When Eu3Bi2 (space group R-3c) is calculated with MACE-MPA-0 (machine-learned potential) (remark: doubtful: it relaxed to a cell whose proportions differ from the given one's by over 8%), the elastic stiffness coefficient c44 is 11.81 GPa, the Poisson's ratio (Hill) is 0.410, the polycrystalline longitudinal sound velocity is 2.306 km s⁻¹, the speed of sound (shear waves, polycrystal) is 0.900 km s⁻¹ and the Debye temperature derived from elastic moduli is 85.79 K. We ran r²SCAN on Ca2Co2CuO5 (space group Amm2) (-1% biaxial strain in the (001) plane) and found that its atomic volume is 11.6 A^3/atom. When HfSnPt2Se8 (space group P2/m) ((001) in-plane biaxial strain of +0.75%) is calculated with r2SCAN+rVV10, the calculated lowest direct bandgap is 0.925 eV. When FeRu4In5 (space group P4/mmm) (on the lattice of FeCo4In5) is calculated with PBEsol, the average nearest-neighbor distance is 2.669 angstrom and the ⟨d⟩ from the Ru site to its 8 NNs is 2.687 angstrom. When ordered AlSb0.875As0.125 (space group Fmm2) is calculated with r2SCAN+D3(BJ) (remark: doubtful: it includes the strain energy of another functional's geometry), the E_form is -0.27 eV/atom. We ran PBEsol on Fe6Al2O (space group Fm-3m) (parallel (FM) spin order) (remark: doubtful) and found that its spin polarization ratio near the Fermi energy is -32.05 %. When TaTiP (space group Pnma) is calculated with BEEF-vdW (remark: doubtful: it includes the strain energy of another functional's geometry), the E_form is -0.91 eV/atom. When CsKTeSe (space group P3m1) (+2.4% uniaxial strain along [11-20]) is calculated with SCAN, the electron band mass is 0.36 mₑ. When NiPd3InSb (space group P3m1) is calculated with r²SCAN, the N(E) within ~0.2 eV of EF is 0.534 states/eV per atom. When ordered VMo0.5W0.5S4 (space group Pmm2) (with the lattice vectors of Ta2MoWS8) is calculated with HSE06+D3(BJ), the N(E) within ~0.4 eV of EF is 0.284 states/eV per atom. We ran HSE06 on Sr3Sc4O9 (space group R3) (on the lattice of Sr3Lu4O9) and found that its calculated lowest direct bandgap is 5.017 eV. When SrTaNO2 (space group P4mm) is calculated with PBEsol, the hole effective mass (harmonic mean over directions) is 0.481 mₑ, the Voigt–Reuss–Hill shear modulus is 88.88 GPa, the VRH Young's modulus is 223.8 GPa, the elastic stiffness coefficient c11 is 375.6 GPa and the elastic stiffness coefficient c12 is 99.33 GPa. We ran GW (G0W0 from PBEsol) on Li2HgSiSSe3 (space group Cm) and found that its calculated lowest direct bandgap is 2.567 eV. When Ta2Mo5 (space group R-3m) ((10-10) in-plane biaxial strain of -1%) is calculated with r²SCAN, the N(E) within ~0.2 eV of EF is 0.437 states/eV per atom, the elastic strain energy is 4.158 meV/atom and the mean in-plane normal stress in the tension-positive convention is -4.001 GPa. When C6H16Al2Cl4N2 (space group P-1) is calculated with GLLB-SC, the calculated lowest direct bandgap is 9.242 eV. When NaHgSe (space group C2/m) is calculated with PET-MAD-S 1.6 (machine-learned potential), the E_form is -0.73 eV/atom. We ran PBEsol on Fe5Co2Pt (space group R3m) and found that its net magnetization is 2.14 μ_B/atom. When ordered HgS0.25Se0.5Te0.25 (space group R3m) is calculated with PET-MAD-S 1.6 (machine-learned potential), the lowest Γ-point phonon frequency excluding acoustic modes (imaginary reported as negative) is 17.36 1/cm. We ran SevenNet-l3i5 (machine-learned potential) on V4Pd (space group Fmmm) (remark: without LO-TO splitting) and found that its ω_max(Γ) is 293 1/cm. We ran PBEsol on Na2TlNbO4 (space group I-42m) and found that its electron band mass is 0.64 mₑ. We ran LDA on C34H44 (space group P-1) (remark: doubtful) and found that its electron band mass is 5.04 mₑ. When In4GaAlAs6 (space group Cm) (biaxially strained by +1.6% in the (001) plane, cell otherwise fixed) is calculated with r²SCAN, the elastic strain energy is 6.081 meV/atom and the mean in-plane normal stress in the tension-positive convention is 2.258 GPa. When VZnGa (space group P63/mmc) is calculated with OFR2, the atomic volume is 13.9 A^3/atom. When Ti5CrMn6 (space group Immm) is calculated with PBEsol, the atomic volume is 12.3 A^3/atom.